LAK + Landauer transport predicts that Ta at the Σ13 (431)[-111] symmetric tilt grain boundary in bcc Mo (substituting for Mo, 0.99 solute atoms per nm²) (remark: the same calculation in r2SCAN missed its lab check on pure metals' clean boundaries; may not be converged) has a solute-induced increase in specific grain boundary resistance of 0.001 fΩ m², an areal resistance of 0.863 fΩ m², a mean reflection coefficient for electrons of 49.6 % and a ballistic Landauer conductance per unit area of 0.5747 ×10¹⁵ S/m². r2SCAN + Landauer transport predicts that Mo at the Σ9 (221)[1-10] symmetric tilt boundary in face-centred cubic Cu (sitting substitutionally on Cu positions, solute excess counted as 1.3 solute atoms per nm²) (remark: this method missed its lab check on pure metals' clean boundaries; what a magnetic solute adds depends strongly on the functional; the functionals differ on the solute's moment; may not be converged) has a solute-induced increase in specific grain boundary resistance of 0.273 fΩ m², an areal resistance of 0.522 fΩ m², a mean reflection coefficient for electrons of 37.3 % and a ballistic Landauer conductance per unit area of 0.7143 ×10¹⁵ S/m². r2SCAN + Landauer transport predicts that the Mo-decorated (20-21)[1-210] symmetric tilt grain boundary in hcp Ru (sitting substitutionally on Ru positions, solute excess counted as 1.39 solute atoms per nm²) (remark: this method missed its lab check on pure metals' clean boundaries; may not be converged) has a solute-induced increase in specific grain boundary resistance of 0.053 fΩ m², an areal resistance of 0.520 fΩ m², a mean reflection coefficient for electrons of 43.8 % and a ballistic Landauer conductance per unit area of 0.8436 ×10¹⁵ S/m². PBEsol + Landauer transport gives Cl in place of Si at the (113) twin boundary in C54-phase TiSi2 (1.4 solute atoms nm⁻², cell setting with a shortest and c longest) (remark: the same calculation in r2SCAN missed its lab check on pure metals' clean boundaries; may not be converged) a solute-induced increase in specific grain boundary resistance of 0.41 fΩ m², an areal resistance of 2.07 fΩ m², a mean reflection coefficient for electrons of 55.4 % and a ballistic Landauer conductance per unit area of 0.2679 ×10¹⁵ S/m².